Calculated properties

Compound; System; Method; ²⁵Mg NQCC [MHz]; η; Voronoi spin population of the atom [electrons]; Integrated s spin density inside the atomic PAW sphere [electrons]; d contribution to the site's PAW-sphere spin magnetisation [electrons]
rock-salt magnesium oxide; B substituting for Mg complexed with Li substituting for Mg, charge -1, spin 1/2, about Cs symmetry, nucleus: Mg with 6 O at 2.04 to 2.14 Å and 1 B at 2.51 Å, 2.51 Å from the atom with the most spin, mean of 2 alike; HSE; -1.68; 0.39; 0.006; 0.002; 0.001